Computed values

We ran PBEsol on the (100) surface of B2Te5 (space group I4/m) (3.8 Å film) (remark: doubtful: the cell's symmetry or starting geometry may have kept it from a lower structure) and found that its specific surface energy is 0.37 J/m2.
We ran PBE on a (001) slab of α-Sr2VO4 (space group I4/mmm) (12.8 Å film) and found that its density of states within about 0.2 eV of the Fermi energy is 0.372 states/eV per atom, its electron spin polarization in an energy window around EF is 84.29 % and its max. atomic spin moment ms is 0.587 μB.
We ran r2SCAN on a (010) slab of TiGeSi (space group Fdd2) (4.3 Å film) and found that its E_vac − EF is 4.18 eV.
When a neutral V_O center (site 3 of 3) in GeSi3O8 (space group Cmmm) (24-atom cell) is calculated with PBE+D3(BJ), the calculated width of the largest electronic gap close to EF is 3.545 eV and the calculated energy separation between the highest filled and lowest empty states is 3.545 eV.
We ran vdW-DF-cx on a Ge_Sn center in A15 Zr3Sn (25% Ge) and found that its density of states within about 0.4 eV of the Fermi energy is 1.213 states/eV per atom.
When a Zr_Ti center in Ti2CN (space group R-3m) (1 in 14) is calculated with PBE, the density of states within about 0.4 eV of the Fermi energy is 0.323 states/eV per atom.
We ran PBEsol on B20 RhSn (remark: doubtful) and found that its density of states within about 0.2 eV of the Fermi energy is 0.226 states/eV per atom.
When a (001) slab of Au4Ag (space group Immm) (14.7 Å film) is calculated with PBEsol, the density of states within about 0.2 eV of the Fermi energy is 0.286 states/eV per atom.
When a neutral Li_i center in NaCl-type NaH (32-atom cell, H-rich) is calculated with PBE (remark: doubtful: it includes the strain energy of another functional's geometry), the formation enthalpy is 2.16 eV.
When an Al_Si center (site 1 of 3) in TaSi3C2Ge2 (space group Cm) (1 in 9) is calculated with PBE, the density of states within about 0.4 eV of the Fermi energy is 0.210 states/eV per atom.
When a (001) surface slab of Cd (about 11 Å thick) is calculated with SCAN, the E_vac − EF is 4.33 eV.
We ran r2SCAN on rock-salt CdTe (space group Fm-3m) (remark: doubtful) and found that its density of states within about 0.4 eV of the Fermi energy is 0.285 states/eV per atom.
When TiBiRu2O6 (space group R3) is calculated with r²SCAN+rVV10 (remark: doubtful: it includes the strain energy of another functional's geometry), the excess enthalpy over a mechanical mixture of R3c BiRuO3 and R3c TiRuO3 is 93.26 meV per atom.
When a (010) slab of marcasite-type FeP2 (16.8 Å film) is calculated with HSEsol (remark: doubtful: the step to a band edge, which was taken from another method's bands, may not hold here), the electron affinity is 4.86 eV.
We ran PBE on a neutral V_H center (3-fold site) in LiScCoH5 (space group P4/nmm) (32-atom cell) and found that its mean outward relaxation of the nearest neighbours around the defect is 0.049 Å and its largest host-atom relaxation distance is 2.117 Å.
We ran LDA on a (110) slab of half-Heusler NiMnSb (space group F-43m) (4.1 Å film) (remark: doubtful: it includes the strain energy of another functional's geometry) and found that its specific surface energy is 1.72 J/m2.
We ran vdW-DF2 on sulvanite Cu3NbS4 (space group P-43m) and found that its calculated width of the largest electronic gap close to EF is 1.585 eV and its calculated energy separation between the highest filled and lowest empty states is 1.585 eV.
When Al2InGaP4 (space group Pm) is calculated with r2SCAN, the G_Hill is 46.39 GPa, the VRH-averaged elastic modulus E is 117.3 GPa, the excess enthalpy over a mechanical mixture of Pm In3GaP4 and Pm Al3GaP4 is 9.493 meV per atom, the ν (Hill average) is 0.265, the calculated Vickers hardness (empirical relation) is 7.005 GPa and the longitudinal acoustic velocity (polycrystalline average) is 6.463 km s⁻¹.
When Pd6BiSb3Se4 (space group Cm) is calculated with PBE, the mean Bi–neighbor distance (6 nearest neighbors) is 3.048 Å and the mean Sb–neighbor distance (6 nearest neighbors) is 2.828 Å.
When NbMoS4 (space group Cm) is calculated with PBE+D3(BJ), the density of states within about 0.2 eV of the Fermi energy is 0.486 states/eV per atom.
When a free-standing 2D crystal of PtS2 (under +2% of biaxial strain in its plane) is calculated with PBE, the calculated width of the largest electronic gap close to EF is 1.668 eV and the calculated energy separation between the highest filled and lowest empty states is 1.668 eV.
We ran r²SCAN+rVV10 on a free-standing 2D crystal of black As (2 layers) and found that its IP is 4.64 eV.
We ran PBE on InGaO3 (space group R3c) and found that its calculated band-gap energy is 1.81 eV. In the lab, InGaO3 (β-Ga2O3 type, C2/m) shows a band gap of 3.3 eV (approximate).
When the (111) surface of Cs2SnI6 (space group Fm-3m) (20.0 Å film) is calculated with r2SCAN, the IP is 5.84 eV. Measurements on Cs2SnI6 (Fm-3m) find an ionisation energy of 5.92 eV (approximate value, X-ray photoelectron spectroscopy).
When a neutral Sn_Te center (next to 3 Pb and 3 Sn) in PbCdSnTe3 (space group P3m1) (24-atom cell) is calculated with rev-vdW-DF2, the density of states within about 0.4 eV of the Fermi energy is 0.333 states/eV per atom.
When a neutral W_i center in tetragonal WO3 (space group P4/nmm) (32-atom cell, O-rich) is calculated with LDA (remark: doubtful: it includes the strain energy of another functional's geometry), the formation enthalpy is 13.28 eV.
We ran PBE+D4 on a neutral H_i center in In3GaSe4 (space group P3m1) (32-atom cell) and found that its calculated width of the largest electronic gap close to EF is 0.442 eV and its calculated energy separation between the highest filled and lowest empty states is 0.000 eV.
When MoW2Al (space group Imm2) is calculated with EAM (force field), the G_Hill is 91.61 GPa, the VRH-averaged elastic modulus E is 243.3 GPa, the highest phonon frequency at q = 0 for the cell used in the calculation is 323.6 1/cm, the excess enthalpy over a mechanical mixture of Immm Mo3Al and Immm W3Al is 4.944 meV per atom, the ν (Hill average) is 0.328 and the longitudinal acoustic velocity (polycrystalline average) is 5.355 km s⁻¹.
When a (010) slab of Li4Cl3Br (space group C2/m) (9.1 Å film) is calculated with PBEsol, the nearest-neighbor distance averaged over all atoms is 2.439 Å, the film thickness (nucleus to nucleus) is 7.654 Å and the smallest interatomic separation is 2.363 Å.
We ran PBEsol on a (101) slab of Pt3Al (space group I4/mcm) (6.7 Å film) and found that its specific surface energy is 1.95 J/m2.
We ran PBEsol on Ta2NbN3 (space group P3) and found that its density of states within about 0.4 eV of the Fermi energy is 0.116 states/eV per atom.
We ran PBE on a (11-20) slab of Ir2Pd2GeSi (space group P3m1) (6.2 Å film) and found that its E_vac − EF is 4.77 eV.